Simulation summary

When Mg$_{4}$IrCu (space group P4/mmm) is calculated with vdW-DF (remark: doubtful: it includes the strain energy of another functional's geometry), the energy of formation is -0.24 eV/atom.